Calculated properties

* monoclinic gallium oxide, interstitial O, charge +1, spin 1/2, about C1 symmetry, nucleus: Ga with 4 O at 1.79 to 2.05 Å, 2.39 Å from the atom with the most spin: DD-PBE0 on HSE06 geometries (remark: the isotropic part lacks core polarization) ⁶⁹Ga isotropic hyperfine coupling -6.51 MHz, b(⁶⁹Ga) (axial hf term, A∥ = a + 2b) 1.03 MHz
* Al1 Pd1 [P2_13], randomly placed Pd atoms on Al sites, defect-to-lattice-site ratio 6.2:100, corresponding to 12% of the aluminum positions: PBEsol closest Al···Al contact 2.85 Å, d_min(Al–Pd) 2.45 Å, closest Pd···Pd contact 2.62 Å
* unterminated amorphous InGaZnO4, reaction SiH2Cl2 → SiH2Cl* + Cl* (dissociative adsorption), 1.16 nm² supercell: HSE06-D3(BJ)//r2SCAN+rVV10 (remark: one patch of a glass that a learned potential made) calculated thin-slab band gap including surface states before the reaction 2.99 eV, ε_HOMO of the starting slab relative to the vacuum level -8.03 eV, lowest unoccupied orbital energy of the unreacted slab on the vacuum scale -5.04 eV, calculated energy gap of the thin slab including surface states with the products bound to the surface 2.95 eV
* BN [F-43m], As on N's site, charge +2, no free-carrier scattering, 1e20 defects/cm³: r2SCAN + T-matrix and Boltzmann transport (remark: this method missed its lab check on dopants that give free carriers; the defect's scattering is probably a little low; rough, as its electronic state depends on the k-points; the force constants are rough) κ_lat(200 K) 348 W m⁻¹ K⁻¹, κ_lat(400 K) 204 W m⁻¹ K⁻¹, κ_lat(600 K) 182 W m⁻¹ K⁻¹
* the reaction SiH* → H* + Si* on W(110): rev-vdW-DF2 (remark: the saddle is mainly another motion than the bond's breaking) silicon-hydrogen distance in the activated complex (bond being broken) 1.75 Å, magnitude of the imaginary vibrational wavenumber at the saddle point, slab kept rigid 227 cm-1, q_ads(TS), net Bader charge -0.43 e, ZPE correction to the forward barrier -0.06 eV
* anatase TiO2 with 1 Y for Ti and 1 interstitial H in 8 formula units, lowest arrangement found, stress-free, space group P1, the ideal anatase cell's axes a ≤ b, single domain at 0 K and fixed strain: r2SCAN+rVV10 with PBEsol's Born charges and ε∞ (remark: this method missed its lab check; functionals disagree over twofold along one direction; the cell is polar, so this may be a frozen ferroelectric's response) smallest eigenvalue of the static dielectric tensor 23.8, intermediate principal static dielectric constant 41.1, static dielectric constant κ along the highest-permittivity principal axis 104
* surface reaction SiF2I2* → SiFI2* + F* on the Si-terminated MnP-type RhSi(011) surface (axes b < a < c): RPBE//rev-vdW-DF2 (remark: not checked against measurements) reaction energy at infinite separation of the adsorbed species -1.24 eV
* amorphous W64B20N16 with an W vacancy, average over sites: RPBE on r2SCAN geometries (remark: not checked against measurements; a learned potential made the glass; sites were chosen for an easy hop of the host's atom) barrier for a nearby tungsten atom to jump into the vacant site 0.76 eV
* Si (silicon), Li–B complex (Li_i–B_Si), charge 0, C3v symmetry, local vibrational mode: the 2nd highest of 2, 2-fold degenerate: HSE06 at r2SCAN's lattice harmonic vibrational frequency (64-site supercell, single k-point) 583 cm-1
* hydroxylated (-111) face of monoclinic-phase ZrO2 bearing 4.5 bridging OH groups per square nanometer, surface Zr atom (bonded to 7 O, and to N of the adsorbate; 1.2 Å below the adsorbate-free surface's top heavy atom) beside the adsorbed product of the step O-H* + SiH2(NEt2)2 → O-SiH2(NEt2)* + HNEt2, areal coverage of 0.75 per square nanometer: r2SCAN on r2SCAN+rVV10 geometries (remark: the product may have lower forms) net Bader charge of the zirconium atom in the ground state 2.67 e, Q_Bader of Zr (final state, incl. core-hole charge) 2.67 e
* perovskite SrTiO3 with 2 interstitial H and 1 Sr vacancy in 8 formula units, lowest arrangement found, stress-free, space group Pm, pseudocubic axes a ≤ b ≤ c: r2SCAN+rVV10 (remark: this method missed its lab check; the cell is polar, so this may be a frozen ferroelectric's response; omits the quantum motion that keeps real SrTiO3 non-polar) frequency of the soft mode polarized along a 77 cm-1, soft-mode frequency (E ∥ b) 70 cm-1, soft-mode wavenumber along c 284 cm-1, Δε_soft/ε_ion along a 0.11, soft-mode fraction of the ionic dielectric constant along b 0.34, c-axis soft-mode contribution normalized to the c-axis ionic dielectric constant 0.14
* a-SiO2 (4.1 OH/nm²), reaction [CH3O3S]* + HfCl4 → Cl* + [CH3O3S]HfCl3 at a full inhibitor layer of methanesulfonic acid (bound by MeSO3H + OH* → CH3SO3* + H2O; 3.4 per nm²), 1.45 nm² supercell: r2SCAN+rVV10 (remark: one patch of a glass that a learned potential made; the slab has a lower form) d_TS(Hf–O), reacting atoms 2.75 Å, d_TS(Cl–Si), reacting atoms 2.24 Å, d_TS(Hf–Cl), reacting atoms 2.67 Å, d_TS(O–Si), reacting atoms 1.94 Å
* Hf0.5Zr0.5O2 in the monoclinic P21/c structure, Ca content 3.12% of cation sites, oxygen-vacancy content 1.56% compensating and 3.12% uncompensated, per oxygen site, unstressed, disorder represented by a single Zr16Hf15CaO61 quasirandom cell: r2SCAN+rVV10 (remark: not checked against measurements) mean static k value at fixed strain 19.4, average high-frequency dielectric constant ε_∞ 5.26, smallest principal component of the clamped static dielectric tensor 15.8, middle eigenvalue of the static dielectric tensor at fixed strain 19.8, largest principal low-frequency dielectric constant, clamped (fixed strain) 22.5
* HfO2 doped with 12.5% Ta (cation-site basis) in the polar orthorhombic Pca2_1 phase, with 3.12% cation vacancies (cation-site basis) as charge compensation, unstressed, disorder represented by a single Hf27Ta4O64 quasirandom cell: LDA (remark: not checked against measurements) polycrystalline bulk modulus in the Hill approximation 218 GPa, isotropic aggregate shear modulus, (G_V + G_R)/2 113 GPa
* ZrO2 doped with 12.5% V (cation-site basis) in the polar orthorhombic Pca2_1 phase, with 3.12% cation vacancies (cation-site basis) as charge compensation, fully relaxed, one Zr27V4O64 SQS, lowest unconstrained polarization switching pathway found for 32 f.u.: r²SCAN (remark: not checked against measurements) polarisation switching barrier 27.1 meV per formula unit
* O-adsorbed Ge(100) (θ = 9.4 O/nm², clean starting surface: p(2×2), buckled dimers), reaction H2O(g) → O(surface) + H2(g), 1.28 nm² surface cell: HSE06//r2SCAN+rVV10 (remark: r2SCAN+rVV10 missed its lab check on metals; a rebuilt layer, which a real surface needn't reach) average reaction energy from zero to this coverage -0.02 eV
* cubic yttrium oxide, O monovacancy, charge -1, spin 1/2, about C1 symmetry, nucleus: Y with 6 O at 2.25 to 2.34 Å, 3.85 Å from the atom with the most spin: DD-PBE0 on HSE06 geometries net spin within the atom's Voronoi cell 0.075 electrons
* Σ9 (111)/(-1-15)[1-10] asymmetric tilt grain boundary in bcc Mo: RPBE (remark: not checked against measurements) W_sep (work of separation) 3.73 J/m^2
* polar orthorhombic (Pca21) HfO2 with Sr on 6.25% of the cation sites and compensating vacancies on 3.12% of the O sites, (111) film at 0% biaxial strain, one quasi-random Hf30Sr2O62 cell: r²SCAN (remark: not checked against measurements) lattice parameter a 5.272 Å, b lattice parameter 5.036 Å, c 5.112 Å
* Si dangling bond (Si₂O back-bonds) near the interface of SiO2 with Si0.75Ge0.25(001) strained to the Si lattice, 0.7 Å into the Si0.75Ge0.25 from interface 2, total charge 0, reaction: Si• + H2 → Si-H + H: HSE06 + transition-state theory with a kT/h prefactor (remark: one path at one site in one model; the released atom ends up bonded, not free; this method missed its lab check) common logarithm of the forward rate coefficient in s⁻¹, with zero-point correction, at 125 °C 8.6, common logarithm of the forward rate coefficient in s⁻¹, with zero-point correction, at 400 °C 10.6, common logarithm of the zero-point-corrected back-reaction rate in s⁻¹ at 125 °C 8.6, common logarithm of the zero-point-corrected back-reaction rate in s⁻¹ at 400 °C 10.6
* wurtzite-type GaN with yttrium substituted on 41.7% of the cation sites, unstressed, disorder represented by a single Ga28Y20N48 quasirandom cell: HSE06 (remark: this method missed its lab check) calculated band gap (counting any defect levels) 2.91 eV
* amorphous indium gallium zinc oxide with an atomic ratio of In:Ga:Zn = 1:2:1, O atom (neighbours Ga at 1.79 Å (which has 3 O), Ga at 1.84 Å (4 O), Ga at 2.01 Å (5 O); 2.57 Å from the defect) at an O vacancy (charge +1; the missing O was bonded to 2 Ga and 1 Zn; nearest metals Ga at 1.9 Å, Zn at 1.9 Å, Ga at 1.9 Å, Ga at 3.1 Å and Ga at 3.3 Å): r²SCAN (remark: not checked against measurements; a learned potential made the glass; the structure isn't a minimum in HSE06; this form is never the stable one in HSE06) A_iso(¹⁷O) -33.2 MHz, smallest-magnitude principal component of the oxygen-17 hyperfine interaction -19.9 MHz, intermediate-magnitude principal value of the ¹⁷O hyperfine tensor -20.7 MHz, ¹⁷O hyperfine tensor eigenvalue of greatest magnitude -59.1 MHz
* amorphous indium gallium zinc oxide with an atomic ratio of In:Ga:Zn = 2:1:3, O atom (neighbours Ga at 1.90 Å (which has 5 O), Zn at 2.09 Å (5 O), In at 2.10 Å (5 O), Zn at 2.12 Å (4 O); 3.79 Å from the defect) at interstitial H (charge -1; as H on metal; nearest metals Zn at 1.6 Å, Zn at 1.9 Å, Zn at 2.8 Å, Zn at 3.0 Å and In at 3.1 Å): r2SCAN ΔSCF (remark: not checked against measurements; a learned potential made the glass; the structure isn't a minimum in HSE06; usually not the lowest form at this charge; without the cell's charged background, about 0.2 eV higher per unit of positive charge) ΔBE(O 1s) relative to the O mean in the defect-free film -0.05 eV
* hydroxyl-covered (0001) face of alpha-Al2O3 with 15.3 bridged OH groups/nm², cell's unreacted O-H bonds (12, held in place) around the step O-H* + O-MoF5* → (O)2MoF4* + HF (earlier: MoF6 binds at O-H and loses F as HF), cell area 1.4 nm²: PBEsol Born charges (remark: not checked against measurements; the product may have lower forms; rough, from few k-points) total infrared stretching intensity after the reaction step, polarised perpendicular to the surface 88 km/mol